Simulation summary

At the WC level, substitutional calcium on the lanthanum site in La₄Si₃ (No. 220) (doped with 12.5% calcium) shows a density of states within about 0.4 eV of the Fermi level of 0.738 states/eV per atom.